DFT results

Within r²SCAN+rVV10, a C$_\text{i}$ center in BiSbTe$_3$ (space group P2/m, No. 10) (an ordered alloy) (remark: this charge state isn't settled) is found to have a shortest C–Te separation, defect charge +3 of 2.08 Å and a shortest C–Te separation, defect charge -2 of 2.11 Å.